DFT results

GeSbTe$_3$ in #160 by DFT-r2SCAN => spin polarisation of the current, negative for the minority spin 0.00 %, lowest plasma frequency of any direction 4.09 eV, highest plasma frequency of any direction 4.77 eV, resistivity times mean free path 16.9 10⁻¹⁶ Ω m², resistivity times mean free path, along the best axis 15.8 10⁻¹⁶ Ω m², resistivity times mean free path, along the worst axis 19.6 10⁻¹⁶ Ω m²
ordered Ga$_{0.75}$Al$_{0.25}$ in #221 by DFT-r2SCAN => spin polarisation of the current, negative for the minority spin 0.00 %, lowest plasma frequency of any direction 12.13 eV, highest plasma frequency of any direction 12.13 eV, resistivity times mean free path 5.7 10⁻¹⁶ Ω m², resistivity times mean free path, along the best axis 5.7 10⁻¹⁶ Ω m², resistivity times mean free path, along the worst axis 5.7 10⁻¹⁶ Ω m²
potassium tantalum ruthenium telluride (KTa$_2$RuTe$_3$) in #11 by DFT-r2SCAN => spin polarisation of the current, negative for the minority spin 0.00 %, lowest plasma frequency of any direction 0.13 eV, highest plasma frequency in r2SCAN 2.62 eV, resistivity times mean free path 77.1 10⁻¹⁶ Ω m², resistivity times mean free path, along the best axis 26.0 10⁻¹⁶ Ω m², root-mean-square Fermi velocity 3.37 10⁵ m/s
TaNbO$_3$F$_3$ in #160 by DFT-r2SCAN => spin polarisation of the current, negative for the minority spin 0.00 %, lowest plasma frequency of any direction 0.89 eV, highest plasma frequency of any direction 3.32 eV, resistivity times mean free path 29.2 10⁻¹⁶ Ω m², resistivity times mean free path, along the best axis 20.2 10⁻¹⁶ Ω m², resistivity times mean free path, along the worst axis 271.0 10⁻¹⁶ Ω m²
Y-Ir-Pb compound Y$_5$Ir$_2$Pb in #140 by DFT-r2SCAN => spin polarisation of the current, negative for the minority spin 0.00 %
In$_2$GeAs in #115 by DFT-r2SCAN => spin polarisation of the current, negative for the minority spin 0.00 %, lowest plasma frequency of any direction 2.45 eV, highest plasma frequency of any direction 4.39 eV, resistivity times mean free path 25.8 10⁻¹⁶ Ω m², resistivity times mean free path, along the best axis 20.3 10⁻¹⁶ Ω m², resistivity times mean free path, along the worst axis 56.3 10⁻¹⁶ Ω m²
Sb$_5$Se$_8$ in #216 by r2SCAN+rVV10 => spin polarisation of the current, negative for the minority spin 0.00 %, root-mean-square Fermi velocity 1.82 10⁵ m/s, lowest plasma frequency of any direction 1.12 eV, resistivity times mean free path 74.0 10⁻¹⁶ Ω m², resistivity times mean free path, along the best axis 74.0 10⁻¹⁶ Ω m², resistivity times mean free path, along the worst axis 74.0 10⁻¹⁶ Ω m²
Sr-Ag-Au compound SrAg$_4$Au in #187 by DFT-r2SCAN => spin polarisation of the current, negative for the minority spin 0.00 %, lowest plasma frequency of any direction 5.31 eV, highest plasma frequency of any direction 7.77 eV, resistivity times mean free path 12.7 10⁻¹⁶ Ω m², resistivity times mean free path, along the best axis 9.0 10⁻¹⁶ Ω m², resistivity times mean free path, along the worst axis 16.0 10⁻¹⁶ Ω m²
CsHf$_2$Zr$_4$Si$_3$Te$_6$ in #12 by DFT-r2SCAN => spin polarisation of the current, negative for the minority spin 0.00 %, lowest plasma frequency of any direction 0.16 eV, highest plasma frequency of any direction 3.62 eV, resistivity times mean free path 37.5 10⁻¹⁶ Ω m², resistivity times mean free path, along the best axis 25.0 10⁻¹⁶ Ω m², root-mean-square Fermi velocity 6.53 10⁵ m/s
protactinium technetium germanide (PaTcGe) in #62 by DFT-PBEsol => spin polarisation of the current, negative for the minority spin 0.00 %
aluminum silicide (Al$_2$Si) in #194 by DFT-r2SCAN => spin polarisation of the current, negative for the minority spin 0.00 %, lowest plasma frequency of any direction 10.10 eV, highest plasma frequency of any direction 10.30 eV, resistivity times mean free path 6.6 10⁻¹⁶ Ω m², resistivity times mean free path, along the best axis 6.6 10⁻¹⁶ Ω m², resistivity times mean free path, along the worst axis 6.6 10⁻¹⁶ Ω m²
rhodium silicide (Rh$_2$Si) in #225 by DFT-r2SCAN => spin polarisation of the current, negative for the minority spin 0.00 %